Relaxed structures from a DFT study of the reaction O-VO(OiPr)2* + H2O → O-V(OH)2(OiPr)2* (addition across a double bond; following O-H* + VO(OiPr)3 → O-VO(OiPr)2* + iPrOH; the grafted V is bonded to one O of the surface) on α-cristobalite SiO2(101) with 4.9 single silanols per nm²

They can include metastable forms and reference structures, such as a clean host or a free molecule. Learned potentials proposed many of the starting structures, and made any amorphous part.

A slab (C6H31O68Si32V), relaxed in r2SCAN+rVV10 with the first 40 atoms held:
138
Lattice="12.8567 0 0 -2.0524 12.6918 0 0 0 27.5" pbc="T T F"
H 7.08 2.814 6
H 3.353 5.987 6
H -0.375 9.16 6
H 8.755 12.333 6
H 1.73 0.184 6.474
H 10.859 3.357 6.474
H 7.132 6.53 6.474
H 3.405 9.703 6.474
O 5.86 1.102 7.332
O 2.133 4.275 7.332
O 11.262 7.448 7.332
O 7.535 10.621 7.332
Si 6.589 2.542 7.355
Si 2.862 5.715 7.355
Si -0.866 8.888 7.355
Si 8.264 12.061 7.355
Si 2.254 0.295 7.843
O 9.267 0.518 7.773
Si 11.383 3.467 7.843
O 5.539 3.691 7.773
Si 7.656 6.64 7.843
O 1.812 6.864 7.773
Si 3.929 9.813 7.843
O 10.941 10.037 7.773
O 0 2.816 7.898
O 9.129 5.989 7.898
O 5.402 9.162 7.898
O 1.675 12.335 7.898
Si 5.232 0.017 8.345
O 2.383 1.84 8.29
Si 1.505 3.19 8.345
O 11.512 5.013 8.29
Si 10.634 6.363 8.345
O 7.785 8.186 8.29
Si 6.907 9.536 8.345
O 4.058 11.358 8.29
O 7.806 2.577 8.414
O 4.078 5.75 8.414
O 0.351 8.923 8.414
O 9.481 12.096 8.414
Si 9.11 1.721 8.848
Si 1.65 8.065 8.846
Si 10.778 11.24 8.844
O 10.407 2.681 8.86
Si 5.376 4.889 8.854
O 6.678 5.847 8.864
O 2.952 9.022 8.867
O -0.772 12.189 8.865
O 5.267 0.632 9.839
O 1.541 3.861 9.807
O 10.645 7.008 9.826
O 6.905 10.149 9.837
O 8.963 1.133 10.342
O 5.179 4.298 10.345
O 1.451 7.482 10.341
O 10.554 10.667 10.336
O 0.136 2.171 11.214
Si 4.649 0.414 11.311
Si 0.891 3.601 11.253
O 9.173 5.409 11.286
Si 9.994 6.8 11.288
Si 6.285 9.954 11.313
O 1.793 11.695 11.319
O 5.467 8.557 11.374
O 3.626 1.621 11.633
O -0.146 4.786 11.604
O 9.016 8.032 11.642
O 5.3 11.192 11.644
Si 11.09 10.882 11.842
Si 9.47 1.406 11.857
Si 5.69 4.502 11.871
Si 1.949 7.654 11.866
O -0.304 10.214 12
O 10.933 0.776 12.127
O 7.156 3.865 12.078
O 3.42 7.05 12.098
O 9.599 2.982 12.166
O 5.82 6.072 12.22
O -1.591 12.444 12.213
O 2.069 9.23 12.264
O 5.809 0.426 12.434
Si 12.486 1.132 12.356
O 2.063 3.633 12.361
Si 8.684 4.3 12.367
O 11.178 6.786 12.392
Si 4.966 7.422 12.423
O 7.475 9.986 12.401
Si 1.212 10.612 12.361
O 8.408 0.691 12.83
Si 3.364 2.756 12.76
Si -0.376 5.905 12.753
O 0.904 6.897 12.838
Si 8.801 9.154 12.796
Si 5.135 12.33 12.796
O 4.647 3.741 12.853
O 10.076 10.148 12.856
O -0.114 1.798 13.821
O 8.803 4.876 13.876
O 5.223 7.899 13.949
H 2.893 9.505 13.877
O 1.365 11.156 13.877
H 0.813 1.808 14.112
O 2.937 2.076 14.17
H 9.684 5.088 14.205
O -0.697 5.193 14.179
H -0.401 4.283 14.295
O 8.656 8.512 14.275
O 5.085 11.676 14.27
H 4.603 8.505 14.39
H -0.489 9.172 14.396
H 4.514 10.883 14.366
H 7.821 8.073 14.47
H 3.453 1.338 14.554
O 3.274 9.759 14.733
H -0.994 11.723 14.738
H 6.628 1.443 15.204
H 5.344 2.673 15.197
H 10.996 8.711 15.4
C -0.807 8.995 15.424
V 2.136 11.082 15.536
O 4.329 0.169 15.596
H 10.426 11.249 15.65
C -1.364 11.463 15.73
C 5.911 1.983 15.822
H -0.228 8.17 15.84
C -0.642 10.244 16.264
O 0.767 10.543 16.404
H -1.224 12.319 16.393
C 5.003 1.017 16.557
H 6.468 2.573 16.552
H 4.246 10.654 16.657
H 3.324 2.352 16.799
O 3.331 10.89 16.849
H 5.602 0.342 17.176
H -0.959 10.042 17.293
C 3.951 1.7 17.409
H 3.321 0.962 17.908
H 4.438 2.308 18.173

A slab (C6H31O68Si32V), relaxed in r2SCAN+rVV10 with the first 40 atoms held:
138
Lattice="12.8567 0 0 -2.0524 12.6918 0 0 0 27.5" pbc="T T F"
H 7.08 2.814 6
H 3.353 5.987 6
H -0.375 9.16 6
H 8.755 12.333 6
H 1.73 0.184 6.474
H 10.859 3.357 6.474
H 7.132 6.53 6.474
H 3.405 9.703 6.474
O 5.86 1.102 7.332
O 2.133 4.275 7.332
O 11.262 7.448 7.332
O 7.535 10.621 7.332
Si 6.589 2.542 7.355
Si 2.862 5.715 7.355
Si -0.866 8.888 7.355
Si 8.264 12.061 7.355
Si 2.254 0.295 7.843
O 9.267 0.518 7.773
Si 11.383 3.467 7.843
O 5.539 3.691 7.773
Si 7.656 6.64 7.843
O 1.812 6.864 7.773
Si 3.929 9.813 7.843
O 10.941 10.037 7.773
O 0 2.816 7.898
O 9.129 5.989 7.898
O 5.402 9.162 7.898
O 1.675 12.335 7.898
Si 5.232 0.017 8.345
O 2.383 1.84 8.29
Si 1.505 3.19 8.345
O 11.512 5.013 8.29
Si 10.634 6.363 8.345
O 7.785 8.186 8.29
Si 6.907 9.536 8.345
O 4.058 11.358 8.29
O 7.806 2.577 8.414
O 4.078 5.75 8.414
O 0.351 8.923 8.414
O 9.481 12.096 8.414
Si 1.647 8.064 8.843
Si 10.78 11.239 8.846
Si 9.108 1.72 8.85
O 10.407 2.678 8.862
Si 5.377 4.893 8.858
O 6.681 5.846 8.863
O 2.952 9.017 8.868
O -0.773 12.193 8.864
O 5.261 0.661 9.825
O 1.542 3.835 9.821
O 10.639 6.998 9.829
O 6.928 10.143 9.841
O 8.946 1.133 10.346
O 1.41 7.466 10.324
O 10.584 10.661 10.34
O 5.183 4.342 10.365
O 0.099 2.149 11.216
O 1.807 11.653 11.221
Si 4.623 0.393 11.279
Si 0.879 3.567 11.261
O 9.202 5.352 11.284
Si 9.995 6.763 11.289
O 5.505 8.48 11.308
Si 6.295 9.892 11.303
O 3.59 1.577 11.646
O -0.149 4.762 11.607
O 5.282 11.106 11.642
O 8.997 7.977 11.652
Si 1.928 7.63 11.841
Si 9.436 1.358 11.874
Si 5.666 4.522 11.904
Si -1.751 10.87 11.856
O 3.401 7.01 12.016
O 10.907 0.745 12.136
O 7.136 3.891 12.11
O -0.282 10.232 12.052
O 9.536 2.924 12.239
O -1.609 12.433 12.237
O 5.778 6.075 12.339
O 2.062 9.194 12.251
Si 1.263 10.604 12.327
O 5.795 0.405 12.391
Si 12.457 1.113 12.363
O 2.031 3.566 12.393
Si 8.674 4.283 12.389
O 11.181 6.766 12.389
Si 4.913 7.439 12.411
O 7.462 9.929 12.422
O 8.389 0.574 12.823
Si 3.353 2.715 12.78
O 4.623 3.714 12.841
Si -0.377 5.882 12.755
O 0.907 6.869 12.835
Si 8.811 9.111 12.8
O 10.07 10.124 12.84
Si 5.074 12.26 12.757
O -0.153 1.782 13.83
O 1.535 11.24 13.784
O 8.819 4.905 13.881
O 5.054 8.083 13.886
H 0.766 1.769 14.141
O 2.982 2.045 14.209
H 9.713 5.066 14.207
O -0.714 5.169 14.176
O 4.802 11.608 14.223
H -0.384 4.275 14.315
O 8.711 8.483 14.286
H 4.315 8.554 14.328
H 2.404 9.143 14.255
H 8.031 7.825 14.449
H 6.496 1.875 14.526
H 5.322 10.836 14.468
H 3.583 1.392 14.622
H -0.562 11.59 14.808
O 2.924 9.457 15.006
H 5.322 2.916 15.345
H -1.029 9.232 15.386
O 4.659 0.249 15.54
C 6.115 2.183 15.499
V 2.269 11.185 15.457
H 10.405 10.218 15.714
C -0.6 11.292 15.862
H 6.927 2.674 16.039
C -1.421 10.031 16.017
C 5.622 0.999 16.308
O 0.754 10.985 16.258
H 12.822 0.048 16.388
H 6.448 0.312 16.508
H 1.628 0.623 16.591
C -1.084 12.453 16.707
O 3.405 10.927 16.832
H 3.755 10.03 16.886
H -1.412 9.698 17.056
H 4.107 2.067 17.407
C 4.958 1.412 17.608
H -1.114 12.173 17.761
H 4.615 0.536 18.156
H 5.67 1.958 18.229

A slab (C6H31O68Si32V), relaxed in r2SCAN+rVV10 with the first 40 atoms held:
138
Lattice="12.8567 0 0 -2.0524 12.6918 0 0 0 27.5" pbc="T T F"
H 7.08 2.814 6
H 3.353 5.987 6
H -0.375 9.16 6
H 8.755 12.333 6
H 1.73 0.184 6.474
H 10.859 3.357 6.474
H 7.132 6.53 6.474
H 3.405 9.703 6.474
O 5.86 1.102 7.332
O 2.133 4.275 7.332
O 11.262 7.448 7.332
O 7.535 10.621 7.332
Si 6.589 2.542 7.355
Si 2.862 5.715 7.355
Si -0.866 8.888 7.355
Si 8.264 12.061 7.355
Si 2.254 0.294 7.843
O 9.266 0.518 7.774
Si 11.383 3.467 7.843
O 5.539 3.691 7.774
Si 7.656 6.64 7.843
O 1.812 6.864 7.774
Si 3.929 9.813 7.843
O 10.942 10.037 7.774
O 0 2.816 7.898
O 9.129 5.989 7.898
O 5.402 9.162 7.898
O 1.675 12.335 7.898
Si 5.232 0.017 8.345
O 2.383 1.84 8.29
Si 1.505 3.19 8.345
O 11.512 5.013 8.29
Si 10.634 6.363 8.345
O 7.785 8.186 8.29
Si 6.907 9.536 8.345
O 4.058 11.358 8.29
O 7.806 2.577 8.414
O 4.078 5.75 8.414
O 0.351 8.923 8.414
O 9.48 12.096 8.414
Si 9.11 1.72 8.848
Si 1.65 8.066 8.846
Si 10.775 11.239 8.843
O 10.407 2.68 8.861
Si 5.377 4.89 8.855
O 6.679 5.847 8.864
O 2.953 9.02 8.868
O -0.772 12.186 8.866
O 5.278 0.646 9.834
O 1.547 3.848 9.814
O 10.654 7.004 9.827
O 6.911 10.141 9.842
O 8.963 1.129 10.341
O 1.443 7.482 10.34
O 10.523 10.667 10.33
O 5.181 4.307 10.35
O 0.163 2.131 11.217
O 1.822 11.65 11.236
Si 4.661 0.379 11.3
Si 0.912 3.564 11.263
O 9.214 5.366 11.274
Si 10.017 6.769 11.289
Si 6.316 9.922 11.326
O 5.513 8.514 11.377
O -0.128 4.742 11.629
O 3.627 1.564 11.667
O 9.025 7.983 11.66
O 5.315 11.137 11.682
Si -1.754 10.849 11.824
Si 9.481 1.375 11.857
Si 5.703 4.483 11.875
Si 1.959 7.64 11.859
O -0.29 10.167 11.895
O 10.947 0.743 12.106
O 7.175 3.85 12.057
O 3.433 7.029 12.058
O 9.61 2.947 12.191
O -1.577 12.402 12.225
O 5.824 6.045 12.269
O 2.085 9.213 12.273
Si 1.211 10.59 12.287
O 5.816 0.373 12.428
Si 12.5 1.092 12.354
O 2.088 3.592 12.369
Si 8.703 4.273 12.36
O 11.204 6.756 12.39
Si 4.967 7.4 12.422
O 7.515 9.956 12.405
O 8.421 0.649 12.825
Si 3.388 2.719 12.779
Si -0.351 5.878 12.761
O 0.93 6.87 12.837
Si 8.834 9.115 12.808
Si 5.144 12.291 12.815
O 4.677 3.696 12.85
O 10.122 10.094 12.857
O -0.119 1.763 13.82
O 1.312 11.204 13.77
O 8.808 4.869 13.865
H 2.869 9.628 13.916
O 5.173 7.896 13.952
H 0.795 1.74 14.143
O 2.979 2.078 14.213
H 9.688 5.076 14.199
O -0.669 5.185 14.198
H -0.381 4.273 14.318
O 8.699 8.482 14.291
O 5.097 11.69 14.308
H 4.568 8.526 14.369
H 7.883 8.01 14.485
H -0.693 9.104 14.453
H 4.446 10.984 14.493
H 3.517 1.371 14.609
H 6.381 1.671 14.818
O 3.136 9.858 14.821
H 0.665 8.444 15.401
C -0.377 8.773 15.443
H 10.55 10.754 15.542
V 1.868 11.122 15.51
O 4.432 0.101 15.62
H 5.203 2.707 15.648
H -0.987 7.91 15.716
C 5.968 1.942 15.788
O 0.267 11.008 16.156
H 6.772 2.369 16.39
C 5.406 0.732 16.504
C -0.572 9.881 16.464
C 10.857 10.385 16.521
H 4.142 12.685 16.664
H 10.191 9.566 16.793
H 3.385 9.958 16.929
O 2.624 10.54 17.039
H 10.757 11.185 17.254
H -0.239 9.541 17.454
H 3.892 1.776 17.617
C 4.708 1.074 17.803
H 4.311 0.178 18.278
H 5.419 1.544 18.485
